Simulation summary

| crystal | space group | system | functional | remark | result |
|---|---|---|---|---|---|
| Cd3HgS2Te2 | P3m1 | - | DFT-PBEsol | - | bulk elastic modulus 48 GPa |
| ordered In₀.₅Al₀.₂₅Ga₀.₂₅Se | C2 | using the In₂AlGaS₄ cell parameters | DFT-PBEsol | - | density of states within about 0.2 eV of the Fermi energy 0.061 states/eV per atom |
| Bi₆O₈S | R3̄ | - | DFT-PBEsol | - | cell volume per atom 17.5 A^3/atom |
| zinc-blende GaN | F-43m | +1.5% uniaxial strain along [111] | DFT-PBEsol | - | E_strain 2.557 meV/atom; uniaxial stress (tension positive) 5.341 GPa |
| Cu₂NbZr | P4mm | - | DFT-HSE06 | without LO-TO splitting | ω_max(Γ) 245 cm⁻¹ |
| Lu2CuAl3 | Cm | - | DFT-PBEsol | - | bulk elastic modulus 88 GPa |
| W3TaGeSi7 | P4mm | - | PET-MAD-S 1.6 (machine-learned potential) | - | bulk elastic modulus 189 GPa |
| AgGaZn₅ | P4/mmm | - | DFT-PBEsol | without LO-TO splitting | ω_max(Γ) 190 cm⁻¹ |